{"compound": "transition state of the gas-phase oxidative addition Ir(Me-amd)(CO)2 + CH4 → IrH(Me-amd)(CH3)(CO)2", "system": "singlet path; Me-amd: N,N'-dimethylacetamidinate", "method": "ωB97X-D3(BJ)", "C-H distance (breaking bond) [Å]": 1.44, "C-H Mayer bond order (breaking bond)": 0.46, "Ir-C distance (forming bond) [Å]": 2.26, "Ir-C Mayer bond order (forming bond)": 0.51, "Ir-H distance (forming bond) [Å]": 1.64, "Ir-H Mayer bond order (forming bond)": 0.56}
{"compound": "gas-phase abstraction Ru(MeCp)2 + OH → Ru(cyclo[C(CH2)CHCHCHCH])(MeCp) + H2O", "method": "ωB97X-D3(BJ)", "C-H distance (reacting bond in the first reactant) [Å]": 1.10, "C-H Mayer bond order (reacting bond in the first reactant)": 0.96, "Hirshfeld charge on the Ru in the first reactant [e]": 0.30, "Hirshfeld charge on the C at the reaction site in the first reactant [e]": -0.11}
{"compound": "the transition state of the gas-phase abstraction Rh(EtCp)(cod) + H → Rh(cyclo[C(CHCH3)CHCHCHCH])(cod) + H2", "system": "doublet path; cod: 1,5-cyclooctadiene", "method": "ωB97X-D3(BJ)", "C-H distance (breaking bond) [Å]": 1.28, "C-H Mayer bond order (breaking bond)": 0.56, "H-H distance (forming bond) [Å]": 1.02, "H-H Mayer bond order (forming bond)": 0.41}
{"compound": "transition state of the gas-phase abstraction Ti(CH3)2Cp2 + NH2 → Ti(CH2)(CH3)Cp2 + NH3", "system": "doublet path", "method": "ωB97X-D3(BJ)", "C-H distance (breaking bond) [Å]": 1.27, "C-H Mayer bond order (breaking bond)": 0.56, "N-H distance (forming bond) [Å]": 1.34, "N-H Mayer bond order (forming bond)": 0.47}
{"compound": "transition state of the gas-phase abstraction Rh(Me-amd)(CO)2 + CH3 → Rh(CH3NC(CH3)NCH2)(CO)2 + CH4", "system": "doublet path; Me-amd: N,N'-dimethylacetamidinate", "method": "ωB97X-D3(BJ)", "C-H distance (breaking bond) [Å]": 1.27, "C-H Mayer bond order (breaking bond)": 0.61, "C-H distance (forming bond) [Å]": 1.46, "C-H Mayer bond order (forming bond)": 0.43}
{"compound": "reactant complex of the gas-phase abstraction Cu(P(CH3)3)Cp + NH2 → Cu(P(CH2)(CH3)2)Cp + NH3", "system": "doublet", "method": "ωB97X-D3(BJ)", "C-H distance (bond that the reaction breaks) [Å]": 1.10, "C-H Mayer bond order (bond that the reaction breaks)": 0.93, "N-H distance (bond that the reaction forms) [Å]": 2.67, "N-H Mayer bond order (bond that the reaction forms)": 0.00}
{"compound": "the gas-phase abstraction Al(CH3)3 + F → Al(CH2)(CH3)2 + HF", "method": "ωB97X-D3(BJ)", "C-H distance (reacting bond in the first reactant) [Å]": 1.10, "C-H Mayer bond order (reacting bond in the first reactant)": 0.94, "Hirshfeld charge on the Al in the first reactant [e]": 0.59, "Hirshfeld charge on the C at the reaction site in the first reactant [e]": -0.32}
{"compound": "reactant complex of the gas-phase abstraction Mo((CH3)3CN)2(N(CH3)2)2 + CH3 → Mo((CH3)3CN)2(CH3NCH2)(N(CH3)2) + CH4", "system": "doublet", "method": "ωB97X-D3(BJ)", "C-H distance (bond that the reaction breaks) [Å]": 1.11, "C-H Mayer bond order (bond that the reaction breaks)": 0.95, "C-H distance (bond that the reaction forms) [Å]": 3.13, "C-H Mayer bond order (bond that the reaction forms)": 0.00}
{"compound": "transition state of the gas-phase abstraction Cu(dmap)2 + OH → Cu(CH3N(CH3)CH2C(CH3)O)(dmap) + H2O", "system": "singlet path; dmap: 1-dimethylamino-2-propoxide", "method": "ωB97X-D3(BJ)", "remark": "spin-contaminated", "C-H distance (breaking bond) [Å]": 1.16, "C-H Mayer bond order (breaking bond)": 0.75, "O-H distance (forming bond) [Å]": 1.72, "O-H Mayer bond order (forming bond)": 0.15}
{"compound": "gaseous CH3CH2NH2", "method": "PBE0-D3(BJ)", "C-H distance [Å]": 1.09, "C-C distance [Å]": 1.52, "C-N distance [Å]": 1.45, "N-H distance [Å]": 1.01}
{"compound": "transition state of the gas-phase abstraction Co(tmeda)Cl2 + OH → Co(CH3N(CH2)CH2CH2N(CH3)CH3)Cl2 + H2O", "system": "triplet path; tmeda: tetramethylethylenediamine", "method": "ωB97X-D3(BJ)", "remark": "spin-contaminated", "C-H distance (breaking bond) [Å]": 1.18, "C-H Mayer bond order (breaking bond)": 0.76, "O-H distance (forming bond) [Å]": 1.51, "O-H Mayer bond order (forming bond)": 0.21}
{"compound": "transition state of the gas-phase abstraction Ir(acac)3 + CH3 → Ir(CH3C(O)CHC(CH2)O)(acac)2 + CH4", "system": "doublet path; acac: acetylacetonate", "method": "ωB97X-D3(BJ)", "C-H distance (breaking bond) [Å]": 1.30, "C-H Mayer bond order (breaking bond)": 0.56, "C-H distance (forming bond) [Å]": 1.40, "C-H Mayer bond order (forming bond)": 0.49}
{"compound": "product-side complex on the gas-phase abstraction pathway from Al(C2H5)3 + O to Al(CH3CH)(C2H5)2 + OH", "system": "triplet", "method": "ωB97X-D3(BJ)", "C-H distance (bond that the reaction breaks) [Å]": 3.95, "C-H Mayer bond order (bond that the reaction breaks)": 0.00, "O-H distance (bond that the reaction forms) [Å]": 0.96, "O-H Mayer bond order (bond that the reaction forms)": 0.94}
{"compound": "transition state of the gas-phase oxidative addition Ir(acac) + CH4 → IrH(acac)(CH3)", "system": "singlet path, step 2 of 2; acac: acetylacetonate", "method": "ωB97X-D3(BJ)", "C-H distance (bond that the reaction breaks) [Å]": 1.33, "C-H Mayer bond order (bond that the reaction breaks)": 0.46, "Ir-C distance (bond that the reaction forms) [Å]": 2.20, "Ir-C Mayer bond order (bond that the reaction forms)": 0.57, "Ir-H distance (bond that the reaction forms) [Å]": 1.62, "Ir-H Mayer bond order (bond that the reaction forms)": 0.57}
{"compound": "the transition state of the gas-phase abstraction Si(OCH3)4 + OH → Si(OCH2)(OCH3)3 + H2O", "system": "doublet path", "method": "ωB97X-D3(BJ)", "C-H distance (breaking bond) [Å]": 1.20, "C-H Mayer bond order (breaking bond)": 0.75, "O-H distance (forming bond) [Å]": 1.37, "O-H Mayer bond order (forming bond)": 0.33}
{"compound": "the reactant complex of the gas-phase abstraction Ir(Me-amd)(CO)2 + Cl → Ir(CH3NC(CH3)NCH2)(CO)2 + HCl", "system": "doublet; Me-amd: N,N'-dimethylacetamidinate", "method": "ωB97X-D3(BJ)", "C-H distance (bond that the reaction breaks) [Å]": 1.10, "C-H Mayer bond order (bond that the reaction breaks)": 0.95, "Cl-H distance (bond that the reaction forms) [Å]": 3.17, "Cl-H Mayer bond order (bond that the reaction forms)": 0.00}
{"compound": "the product complex of the gas-phase abstraction Ni(tmeda)Cl2 + O → Ni(CH3N(CH3)CH2CHN(CH3)CH3)Cl2 + OH", "system": "triplet; tmeda: tetramethylethylenediamine", "method": "ωB97X-D3(BJ)", "C-H distance (bond that the reaction breaks) [Å]": 4.18, "C-H Mayer bond order (bond that the reaction breaks)": 0.00, "O-H distance (bond that the reaction forms) [Å]": 0.96, "O-H Mayer bond order (bond that the reaction forms)": 0.98}
{"compound": "abstraction reaction of Al(CH3CH(CH3)O)(CH3)2 with NH2 in the gas phase, yielding Al(CH3CH(CH2)O)(CH3)2 and NH3", "method": "ωB97X-D3(BJ)", "C-H distance (reacting bond in the first reactant) [Å]": 1.10, "C-H Mayer bond order (reacting bond in the first reactant)": 0.97, "Hirshfeld charge on the Al in the first reactant [e]": 0.61, "Hirshfeld charge on the C at the reaction site in the first reactant [e]": -0.12}
{"compound": "Ta(CH2)(CH3)2Cl2 + OH abstraction channel of the gas-phase O + Ta(CH3)3Cl2 reaction", "method": "ωB97X-D3(BJ)", "C-H distance (reacting bond in the first reactant) [Å]": 1.10, "C-H Mayer bond order (reacting bond in the first reactant)": 0.93, "Hirshfeld charge on the Ta in the first reactant [e]": 0.68, "Hirshfeld charge on the C at the reaction site in the first reactant [e]": -0.27}
{"compound": "the product complex of the gas-phase abstraction Co(tmeda)Cl2 + NH2 → Co(CH3N(CH3)CH2CHN(CH3)CH3)Cl2 + NH3", "system": "triplet; tmeda: tetramethylethylenediamine", "method": "ωB97X-D3(BJ)", "remark": "spin-contaminated", "C-H distance (bond that the reaction breaks) [Å]": 4.99, "C-H Mayer bond order (bond that the reaction breaks)": 0.00, "N-H distance (bond that the reaction forms) [Å]": 1.01, "N-H Mayer bond order (bond that the reaction forms)": 0.98}
{"compound": "product complex of the gas-phase abstraction Co(acac)2 + NH2 → Co(CH3C(O)CHC(CH2)O)(acac) + NH3", "system": "quintet; acac: acetylacetonate", "method": "ωB97X-D3(BJ)", "C-H distance (bond that the reaction breaks) [Å]": 5.98, "C-H Mayer bond order (bond that the reaction breaks)": 0.00, "N-H distance (bond that the reaction forms) [Å]": 1.01, "N-H Mayer bond order (bond that the reaction forms)": 0.98}
{"compound": "reactant complex of the gas-phase abstraction Rh(MeCp)(chd) + NH2 → Rh(cyclo[CH2CHCHCHCHCH])(MeCp) + NH3", "system": "doublet; chd: 1,3-cyclohexadiene", "method": "ωB97X-D3(BJ)", "C-H distance (bond that the reaction breaks) [Å]": 1.10, "C-H Mayer bond order (bond that the reaction breaks)": 0.93, "N-H distance (bond that the reaction forms) [Å]": 2.61, "N-H Mayer bond order (bond that the reaction forms)": 0.00}
{"compound": "reactant complex of the gas-phase abstraction Rh(EtCp)(cod) + OH → Rh(cyclo[C(CH2CH2)CHCHCHCH])(cod) + H2O", "system": "doublet; cod: 1,5-cyclooctadiene", "method": "ωB97X-D3(BJ)", "C-H distance (bond that the reaction breaks) [Å]": 1.10, "C-H Mayer bond order (bond that the reaction breaks)": 0.96, "O-H distance (bond that the reaction forms) [Å]": 2.41, "O-H Mayer bond order (bond that the reaction forms)": 0.00}
{"compound": "reactant complex of the gas-phase abstraction Ni(tmeda)Cl2 + Cl → Ni(CH3N(CH3)CH2CHN(CH3)CH3)Cl2 + HCl", "system": "doublet; tmeda: tetramethylethylenediamine", "method": "ωB97X-D3(BJ)", "remark": "spin-contaminated", "C-H distance (bond that the reaction breaks) [Å]": 1.10, "C-H Mayer bond order (bond that the reaction breaks)": 0.91, "Cl-H distance (bond that the reaction forms) [Å]": 2.64, "Cl-H Mayer bond order (bond that the reaction forms)": 0.03}